Computed values

CdPtCl6 (R-3m) / PBE (remark: doubtful: it includes the strain energy of another functional's geometry) / ΔHf -0.7 eV per atom
TaNbN2 (Pmma) / vdW-DF (remark: doubtful: it includes the strain energy of another functional's geometry) / ΔHf -1.3 eV per atom
InGa2AlO6 (Cm) / PBE+D3(BJ) (remark: doubtful: it includes the strain energy of another functional's geometry) / ΔHf -2.1 eV per atom
trigonal HfZrTiN3 (hafnium zirconium titanium nitride) (P3m1) / PBE / ΔHf -1.7 eV per atom
tetragonal YGaO3 (yttrium gallium oxide) (I4/mcm) / PBE / ΔHf -2.6 eV per atom
rhombohedral ordered Mg0.5Zn0.5Se (R-3m) / PBEsol / ΔHf -0.8 eV per atom
trigonal ordered In0.75Ga0.25Se (P3m1) / PET-OMAD-S+D3(BJ) (machine-learned potential) / ΔHf -0.4 eV per atom
PtPdTe2Se2 (Pm) / PET-OMAD-S (machine-learned potential) / ΔHf -0.4 eV per atom
tetragonal Pb2ZrTiO6 (lead zirconium titanium oxide) (P4/mmm) / MACE-MPA-0+D3(BJ) (machine-learned potential) / ΔHf -2.5 eV per atom
tetragonal ordered Mg0.25Zn0.75O (P4/mmm) / PBE (remark: doubtful: it includes the strain energy of another functional's geometry) / ΔHf -1.6 eV per atom
trigonal HgZn2S2Se (P3m1) / PET-OMat-S (machine-learned potential) / ΔHf -0.5 eV per atom
cubic Laves phase LaAl2 (Fd-3m) / PW91 (remark: doubtful: it includes the strain energy of another functional's geometry) / ΔHf -0.5 eV per atom [experimental value: formation enthalpy = -150.7 kJ/mol]
rhombohedral ordered GaTe0.5Se0.5 (R3m) / PBE+D3(BJ) / ΔHf -0.4 eV per atom
orthorhombic GeAl (Cmmm) / PBE (remark: doubtful: it includes the strain energy of another functional's geometry) / ΔHf 0.2 eV per atom
tetragonal Mg6GaSn intermetallic (P4/mmm) / PBE / ΔHf -0.1 eV per atom
monoclinic YGa2AlN4 (yttrium gallium aluminum nitride) (Pm) / PET-MAD-S 1.6 (machine-learned potential) / ΔHf -1.0 eV per atom